First-principles data

Crystal & Symmetry & System & Theory & Remark & Enthalpy of formation [eV/atom] & experiment \\
\hline
LaPdSn2 & Cmcm & - & PET-OMAD-S (machine-learned potential) & - & -0.83 & - \\
GeS2 & Fdd2 & - & hybrid DFT (HSE06) & - & -0.41 & GeS2 (phase not stated): formation enthalpy -125.4 kJ/mol, or -0.4332 eV/atom (298 K) \\
HfZrCS & R3m & - & mBEEF & doubtful: it includes the strain energy of another functional's geometry & -1.44 & - \\
ordered Mg0.5Zn0.5SiSbAs & C2 & - & DFT (r2SCAN) & - & -0.17 & - \\
ordered Cd0.8Zn0.2S0.8Se0.2 & Imm2 & - & DFT (r2SCAN) & - & -0.83 & - \\
Ta3W2C5 & Immm & - & MACE-MPA-0 (machine-learned potential) & - & -0.31 & - \\
SrPt2In2 & C2/m & - & DFT (PBEsol) & - & -0.64 & - \\
YCo4Sn2Ge4 & I-42m & - & DFT (LDA) & doubtful: it includes the strain energy of another functional's geometry & -0.40 & - \\
ordered Cd0.5Hg0.5S0.25Se0.75 & P3m1 & - & MS-PBEl & doubtful: it includes the strain energy of another functional's geometry & -0.36 & - \\
KTlCl2 & Fm-3m & - & PET-OMat-S (machine-learned potential) & - & -1.58 & - \\
Ta6TeS3 & Amm2 & - & SevenNet-0 (machine-learned potential) & doubtful: it includes the strain energy of another functional's geometry & -0.65 & - \\
ordered WS1.4Se0.6 & Cm & freestanding sheet, 1 layer & PET-OMat-S+D3(BJ) (machine-learned potential) & - & -0.74 & - \\
Y3IrPd2Al3 & P-62m & - & DFT (PBEsol) & - & -0.89 & - \\
Cu3HgCo4S8 & R-3m & - & BEEF-vdW & doubtful: it includes the strain energy of another functional's geometry & -0.28 & - \\
ordered Hf0.6Ti0.4S2 & C2/m & - & rVV10 & - & -1.58 & - \\
Zr4Zn6AlSn5 & Fmmm & - & SevenNet-l3i5 (machine-learned potential) & - & -0.32 & - \\
MgY6Ru5 & Immm & - & DFT (PBEsol) & - & -0.23 & - \\
YHfSb & P4/nmm & - & optB86b-vdW & doubtful: it includes the strain energy of another functional's geometry & -0.77 & - \\
Ti4Cu5Ag & Cmmm & - & hybrid DFT (HSE06) & - & 0.00 & - \\
Cs2HgSnTe4 & I-42m & - & r2SCAN+D3(BJ) & - & -0.73 & - \\
ScAuIn & P-6m2 & - & MACE-MPA-0 (machine-learned potential) & - & -0.57 & - \\
MgSc2Ge2 & P4/mbm & - & DFT (PBEsol) & - & -0.76 & - \\
Mn2Au4Pd3 & C2/m & - & DFT (PBEsol) & not the ground state & -0.15 & - \\
ScIrGa & P-62m & - & hybrid DFT (HSE06) & doubtful: it includes the strain energy of another functional's geometry & -0.96 & - \\
CaZn2Al2 & I4/mmm & - & MS-PBEl & doubtful: it includes the strain energy of another functional's geometry & -0.28 & - \\
ZrPd3Hg4 & I4/mmm & - & DFT (r2SCAN) & - & -0.07 & - \\
BaGe7As10P2 & P-1 & - & SCAN+rVV10 & doubtful: it includes the strain energy of another functional's geometry & -0.19 & - \\
TaWN2 & Pc & - & hybrid DFT (HSE06) & - & -0.66 & - \\
NaHF2 (sodium bifluoride) & Pnnm & - & SCAN & doubtful: it includes the strain energy of another functional's geometry & -2.40 & NaHF2 (R-3m): formation enthalpy -216.6 kcal/mol (298 K) \\
BaRu2Ge2 & Fddd & - & DFT (PBEsol) & - & -0.46 & - \\
TiIrRh & P2/c & - & MACE-MPA-0 (machine-learned potential) & - & -0.71 & - \\
Sn4Ge3C & P-43m & - & DFT (r2SCAN) & - & 0.35 & - \\